DFT results

HISS run on Pt5GaAs in P4/mmm, #123 finished: D(E) averaged from about 0.4 eV below to about 0.4 eV above EF = 0.129 states/eV per atom
HSE06 run on In3Te4 in R-3m, #166 finished: D(E) averaged from about 0.4 eV below to about 0.4 eV above EF = 0.194 states/eV per atom
PBEsol run on Co2PtNi3 in C2/m, #12, neutral Pt on the Co site (next to 6 Co and 6 Ni), supercell size: 36 atoms finished: D(E) averaged from about 0.4 eV below to about 0.4 eV above EF = 1.238 states/eV per atom, spin polarisation in the vicinity of the Fermi level = -58.69 %, total spin moment per cell = 33.47 Bohr magnetons, largest single-site spin moment (m_max) = 1.834 Bohr magnetons
HISS run on SnGe3 in R3m, #160 finished: D(E) averaged from about 0.4 eV below to about 0.4 eV above EF = 0.033 states/eV per atom
HSE06 run on WMo9Ge4Si2 in P1, #1, Al incorporated on the Si sublattice (next to 10 Mo), 1/4 substitution finished: D(E) averaged from about 0.4 eV below to about 0.4 eV above EF = 0.433 states/eV per atom
r²SCAN run on Ti4Ir7Si6 in Im-3m, #229, Ta incorporated on the Ti sublattice, 1/8 substitution finished: D(E) averaged from about 0.4 eV below to about 0.4 eV above EF = 0.771 states/eV per atom
HSE06 run on TiCu2Al in Fm-3m, #225, Ga incorporated on the Ti sublattice, 12.5% Ga-doped finished: D(E) averaged from about 0.4 eV below to about 0.4 eV above EF = 0.303 states/eV per atom
r²SCAN run on SrCoNiP2 in I-4m2, #119, neutral Ni on the Co site, supercell size: 25 atoms finished: D(E) averaged from about 0.4 eV below to about 0.4 eV above EF = 0.578 states/eV per atom, spin polarisation in the vicinity of the Fermi level = -4.23 %, total spin moment per cell = 5.477 Bohr magnetons, largest single-site spin moment (m_max) = 1.025 Bohr magnetons
r²SCAN run on LaPdCuZn in R3m, neutral Cu-on-Pd antisite, 32-atom cell finished: D(E) averaged from about 0.4 eV below to about 0.4 eV above EF = 0.587 states/eV per atom
r²SCAN run on MnZnFe4O8 in F-43m, #216 finished: D(E) averaged from about 0.4 eV below to about 0.4 eV above EF = 0.308 states/eV per atom, spin polarisation in the vicinity of the Fermi level = 40.01 %, largest single-site spin moment (m_max) = 4.213 Bohr magnetons
r²SCAN run on Hf3Nb4C2N5 in P1, Se substituting for N (site 3 of 5), 1 in 10 (remark: doubtful: the cells may differ in a second way, such as a distortion that only some of them made, so their differences needn't come from the stated change) finished: D(E) averaged from about 0.4 eV below to about 0.4 eV above EF = 0.293 states/eV per atom
PBEsol run on AuGa2Se4 in P-42m finished: D(E) averaged from about 0.4 eV below to about 0.4 eV above EF = 0.430 states/eV per atom
r2SCAN-L run on rock-salt InAs, Sc incorporated on the In sublattice, 1/16 substitution finished: D(E) averaged from about 0.4 eV below to about 0.4 eV above EF = 0.519 states/eV per atom
PBEsol run on LaRhGa in P6_3/mmc, #194 finished: D(E) averaged from about 0.4 eV below to about 0.4 eV above EF = 0.728 states/eV per atom
HSE06 run on Pd5InGe in P4/mmm, #123, neutral Pd on the In site, supercell size: 28 atoms finished: D(E) averaged from about 0.4 eV below to about 0.4 eV above EF = 0.316 states/eV per atom
HSE06 run on Sc3CuZn3Si2 in P31m, #157, neutral Zn on the Si site, supercell size: 27 atoms finished: D(E) averaged from about 0.4 eV below to about 0.4 eV above EF = 0.270 states/eV per atom